Calculations on SrPt2AlGe (P4/nmm) with DFT (r2SCAN) yield a ħω_p (intraband, unscreened) of 5.05 eV, a minimum principal-axis bare plasma energy ħω_p,min of 3.95 eV, a lowest volume plasmon energy E_p of 14.31 eV, a −ε_1/ε_2 at 633 nm of 1.1, a total solar absorptance of an opaque surface of 35 % and a T_lum (film thickness 10 nm) of 45 %.
Calculations on Ta2NbRu3 (P4/mmm) with DFT (r2SCAN) yield a ħω_p (intraband, unscreened) of 4.20 eV, a minimum principal-axis bare plasma energy ħω_p,min of 3.46 eV, a lowest volume plasmon energy E_p of 15.72 eV, a total solar absorptance of an opaque surface of 40 %, a T_lum (film thickness 10 nm) of 17 % and a spectral extent of optical hyperbolicity of 0.00 eV.
With DFT (r2SCAN), we obtain for Al₄Ru₃Ni (Pmmm) a ħω_p (intraband, unscreened) of 5.36 eV, a minimum principal-axis bare plasma energy ħω_p,min of 4.98 eV, a lowest volume plasmon energy E_p of 23.27 eV, a total solar absorptance of an opaque surface of 42 %, a T_lum (film thickness 10 nm) of 35 % and a spectral extent of optical hyperbolicity of 0.00 eV.
With DFT (r2SCAN), we obtain for Ga₅PtMg (P4/mmm) a ħω_p (intraband, unscreened) of 6.70 eV, a lowest volume plasmon energy E_p of 14.24 eV, a −ε_1/ε_2 at 633 nm of 0.82, a total solar absorptance of an opaque surface of 25 %, a T_lum (film thickness 10 nm) of 15 % and a spectral extent of optical hyperbolicity of 0.00 eV.
With DFT (r2SCAN), we obtain for La3Pt2Ge3 (Cmcm) a ħω_p (intraband, unscreened) of 2.19 eV, a minimum principal-axis bare plasma energy ħω_p,min of 1.10 eV, a lowest volume plasmon energy E_p of 13.80 eV, a total solar absorptance of an opaque surface of 52 %, a T_lum (film thickness 10 nm) of 33 % and a spectral extent of optical hyperbolicity of 0.00 eV.
With r2SCAN+rVV10, we obtain for PtNi₃Te₈ (C2/m) a ħω_p (intraband, unscreened) of 4.11 eV, a minimum principal-axis bare plasma energy ħω_p,min of 3.87 eV, a lowest volume plasmon energy E_p of 18.54 eV, a −ε_1/ε_2 at 633 nm of 0.49, a total solar absorptance of an opaque surface of 34 % and a T_lum (film thickness 10 nm) of 23 %.
Calculations on Sc₆AsP₃S₂ (C2/m) with DFT (r2SCAN) yield a ħω_p (intraband, unscreened) of 4.32 eV, a minimum principal-axis bare plasma energy ħω_p,min of 4.18 eV, a lowest volume plasmon energy E_p of 18.30 eV, a total solar absorptance of an opaque surface of 60 %, a T_lum (film thickness 10 nm) of 47 % and a spectral extent of optical hyperbolicity of 0.00 eV.
Calculations on Sr2RhIr3Ga4 (P-4m2) with DFT (r2SCAN) yield a ħω_p (intraband, unscreened) of 3.64 eV, a minimum principal-axis bare plasma energy ħω_p,min of 2.39 eV, a lowest volume plasmon energy E_p of 13.33 eV, a −ε_1/ε_2 at 633 nm of 0.18, a total solar absorptance of an opaque surface of 40 % and a T_lum (film thickness 10 nm) of 22 %.
Calculations on Bi₃Au (P2₁/m) with r2SCAN+rVV10 yield a ħω_p (intraband, unscreened) of 5.35 eV, a minimum principal-axis bare plasma energy ħω_p,min of 4.31 eV, a lowest volume plasmon energy E_p of 13.96 eV, a −ε_1/ε_2 at 633 nm of 0.69, a total solar absorptance of an opaque surface of 25 % and a T_lum (film thickness 10 nm) of 13 %.
With DFT (r2SCAN), we obtain for TaTiLaGe₂ (I4̄m2) a ħω_p (intraband, unscreened) of 3.34 eV, a minimum principal-axis bare plasma energy ħω_p,min of 2.88 eV, a lowest volume plasmon energy E_p of 15.71 eV, a total solar absorptance of an opaque surface of 50 %, a T_lum (film thickness 10 nm) of 26 % and a spectral extent of optical hyperbolicity of 0.00 eV.
With DFT (r2SCAN), we obtain for Ru₄MgY₅ (P4/mmm) a ħω_p (intraband, unscreened) of 4.99 eV, a lowest volume plasmon energy E_p of 11.53 eV, a −ε_1/ε_2 at 633 nm of 0.28, a total solar absorptance of an opaque surface of 42 %, a T_lum (film thickness 10 nm) of 37 % and a spectral extent of optical hyperbolicity of 0.00 eV.
With DFT (r2SCAN), we obtain for BiPd₄Ba₂As₃ (P4̄m2) a ħω_p (intraband, unscreened) of 3.58 eV, a minimum principal-axis bare plasma energy ħω_p,min of 1.77 eV, a lowest volume plasmon energy E_p of 12.38 eV, a −ε_1/ε_2 at 633 nm of 0.78, a total solar absorptance of an opaque surface of 43 % and a T_lum (film thickness 10 nm) of 58 %.
Calculations on Ba2Pd2Sn (C2/c) with DFT (r2SCAN) yield a ħω_p (intraband, unscreened) of 2.26 eV, a minimum principal-axis bare plasma energy ħω_p,min of 1.73 eV, a lowest volume plasmon energy E_p of 9.29 eV, a total solar absorptance of an opaque surface of 49 %, a T_lum (film thickness 10 nm) of 33 % and a spectral extent of optical hyperbolicity of 0.00 eV.
With DFT (r2SCAN), we obtain for Pt₂YSr (P4/mmm) a ħω_p (intraband, unscreened) of 5.51 eV, a minimum principal-axis bare plasma energy ħω_p,min of 5.27 eV, a lowest volume plasmon energy E_p of 10.89 eV, a −ε_1/ε_2 at 633 nm of 0.16, a total solar absorptance of an opaque surface of 43 % and a T_lum (film thickness 10 nm) of 30 %.
With DFT (r2SCAN), we obtain for Ga₂InAuSr (Imm2) a ħω_p (intraband, unscreened) of 5.74 eV, a minimum principal-axis bare plasma energy ħω_p,min of 5.54 eV, a lowest volume plasmon energy E_p of 12.04 eV, a −ε_1/ε_2 at 633 nm of 0.38, a total solar absorptance of an opaque surface of 37 % and a T_lum (film thickness 10 nm) of 26 %.
Calculations on Bi₂Ba₇SbO₂ (I4/mmm) with r2SCAN+rVV10 yield a ħω_p (intraband, unscreened) of 1.82 eV, a minimum principal-axis bare plasma energy ħω_p,min of 1.20 eV, a lowest volume plasmon energy E_p of 0.96 eV, a photon-energy span of the clear window above the plasmon of 0.00 eV, a total solar absorptance of an opaque surface of 71 % and a T_lum (film thickness 10 nm) of 48 %.